DFT results

La$_{4}$P$_{3}$ [#166]
functional: r2SCAN+rVV10
absorption of a small sphere in water (400 to 700 nm): 12 μm²/μm³
absorption of a small sphere in water (700 to 1350 nm): 11 μm²/μm³

MgPd$_{3}$Sn$_{3}$ [#148]
functional: r²SCAN
absorption of a small sphere in water (400 to 700 nm): 15 μm²/μm³
absorption of a small sphere in water (700 to 1350 nm): 7.3 μm²/μm³

BaPd$_{2}$Ga [#194]
functional: r²SCAN
absorption of a small sphere in water (400 to 700 nm): 28 μm²/μm³
absorption of a small sphere in water (700 to 1350 nm): 6.1 μm²/μm³

SrTa$_{2}$Ir$_{2}$ [#139]
functional: r²SCAN
absorption of a small sphere in water (400 to 700 nm): 13 μm²/μm³
absorption of a small sphere in water (700 to 1350 nm): 8.3 μm²/μm³

Y2PtSb [Amm2]
functional: r2SCAN+rVV10
absorption of a small sphere in water (400 to 700 nm): 12 μm²/μm³
absorption of a small sphere in water (700 to 1350 nm): 6.6 μm²/μm³

CrSnSeF$_{2}$ [#123]
functional: r²SCAN
absorption of a small sphere in water (400 to 700 nm): 16 μm²/μm³
absorption of a small sphere in water (700 to 1350 nm): 5.9 μm²/μm³

Sc$_{2}$Ta$_{3}$C$_{4}$ [#12]
functional: r²SCAN
absorption of a small sphere in water (400 to 700 nm): 16 μm²/μm³
absorption of a small sphere in water (700 to 1350 nm): 6.4 μm²/μm³

HfCo$_{4}$Zn [#216]
functional: r²SCAN
absorption of a small sphere in water (400 to 700 nm): 14 μm²/μm³
absorption of a small sphere in water (700 to 1350 nm): 4.5 μm²/μm³

Ca$_{3}$In$_{2}$Sn [#65]
functional: r²SCAN
absorption of a small sphere in water (400 to 700 nm): 24 μm²/μm³
absorption of a small sphere in water (700 to 1350 nm): 4.3 μm²/μm³

RhPtZn$_{4}$Ge$_{2}$ [#187]
functional: r²SCAN
absorption of a small sphere in water (400 to 700 nm): 12 μm²/μm³
absorption of a small sphere in water (700 to 1350 nm): 4.2 μm²/μm³

TaGaAl$_{2}$ [#139]
functional: r²SCAN
absorption of a small sphere in water (400 to 700 nm): 5.3 μm²/μm³
absorption of a small sphere in water (700 to 1350 nm): 2.0 μm²/μm³

Pd$_{5}$CuAu$_{4}$ [#123]
functional: r²SCAN
absorption of a small sphere in water (400 to 700 nm): 20 μm²/μm³
absorption of a small sphere in water (700 to 1350 nm): 5.1 μm²/μm³

Y$_{3}$NiPt$_{2}$Zn$_{3}$ [#189]
functional: r²SCAN
absorption of a small sphere in water (400 to 700 nm): 19 μm²/μm³
absorption of a small sphere in water (700 to 1350 nm): 5.7 μm²/μm³

CrCo$_{3}$Ni$_{4}$ [#139]
functional: r²SCAN
absorption of a small sphere in water (400 to 700 nm): 10 μm²/μm³
absorption of a small sphere in water (700 to 1350 nm): 2.8 μm²/μm³

Na$_{5}$Sr$_{3}$ [#123]
functional: r²SCAN
absorption of a small sphere in water (400 to 700 nm): 125 μm²/μm³
absorption of a small sphere in water (700 to 1350 nm): 4.2 μm²/μm³

CaRh$_{3}$Zn$_{2}$ [#191]
functional: r²SCAN
absorption of a small sphere in water (400 to 700 nm): 23 μm²/μm³
absorption of a small sphere in water (700 to 1350 nm): 3.3 μm²/μm³

Ba$_{6}$Ni$_{25}$S$_{27}$ [#221]
functional: r²SCAN
absorption of a small sphere in water (400 to 700 nm): 29 μm²/μm³
absorption of a small sphere in water (700 to 1350 nm): 11 μm²/μm³

Cu2AgAu [Fm-3m]
functional: r²SCAN
absorption of a small sphere in water (400 to 700 nm): 32 μm²/μm³
absorption of a small sphere in water (700 to 1350 nm): 0.95 μm²/μm³

LaNiSi2 [Cmmm]
functional: r²SCAN
absorption of a small sphere in water (400 to 700 nm): 17 μm²/μm³
absorption of a small sphere in water (700 to 1350 nm): 5.3 μm²/μm³

Y$_{2}$Rh$_{3}$ZnGa$_{4}$ [#115]
functional: r²SCAN
absorption of a small sphere in water (400 to 700 nm): 23 μm²/μm³
absorption of a small sphere in water (700 to 1350 nm): 4.6 μm²/μm³

B2 LaHg
functional: r²SCAN
absorption of a small sphere in water (400 to 700 nm): 26 μm²/μm³
absorption of a small sphere in water (700 to 1350 nm): 5.4 μm²/μm³

Y$_{2}$Ir$_{2}$Sn [#15]
functional: r²SCAN
absorption of a small sphere in water (400 to 700 nm): 14 μm²/μm³
absorption of a small sphere in water (700 to 1350 nm): 6.4 μm²/μm³

Zr3Zn4Sn2 [C2/m]
functional: r²SCAN
absorption of a small sphere in water (400 to 700 nm): 12 μm²/μm³
absorption of a small sphere in water (700 to 1350 nm): 4.9 μm²/μm³

BaMg$_{6}$Au$_{4}$ [#187]
functional: r²SCAN
absorption of a small sphere in water (400 to 700 nm): 24 μm²/μm³
absorption of a small sphere in water (700 to 1350 nm): 3.8 μm²/μm³

Ni8Ge2Si [C2/m]
functional: r²SCAN
absorption of a small sphere in water (400 to 700 nm): 22 μm²/μm³
absorption of a small sphere in water (700 to 1350 nm): 5.2 μm²/μm³

WMo2Cr [F-43m]
functional: r²SCAN
absorption of a small sphere in water (400 to 700 nm): 8.4 μm²/μm³
absorption of a small sphere in water (700 to 1350 nm): 3.4 μm²/μm³

BaIrSn5 [P4/mmm]
functional: r²SCAN
absorption of a small sphere in water (400 to 700 nm): 12 μm²/μm³
absorption of a small sphere in water (700 to 1350 nm): 4.4 μm²/μm³

PdPt$_{2}$ [#139]
functional: r²SCAN
absorption of a small sphere in water (400 to 700 nm): 12 μm²/μm³
absorption of a small sphere in water (700 to 1350 nm): 2.1 μm²/μm³

TaCoB$_{2}$ [#62]
functional: r²SCAN
absorption of a small sphere in water (400 to 700 nm): 13 μm²/μm³
absorption of a small sphere in water (700 to 1350 nm): 4.5 μm²/μm³

NaSnS$_{2}$ [#166]
functional: r²SCAN
absorption of a small sphere in water (400 to 700 nm): 3.4 μm²/μm³
absorption of a small sphere in water (700 to 1350 nm): 10 μm²/μm³

Y$_{3}$ZnN [#62]
functional: r²SCAN
absorption of a small sphere in water (400 to 700 nm): 16 μm²/μm³
absorption of a small sphere in water (700 to 1350 nm): 5.5 μm²/μm³

Ba$_{2}$Pt$_{4}$Ga$_{3}$Sn [#115]
functional: r²SCAN
absorption of a small sphere in water (400 to 700 nm): 27 μm²/μm³
absorption of a small sphere in water (700 to 1350 nm): 5.1 μm²/μm³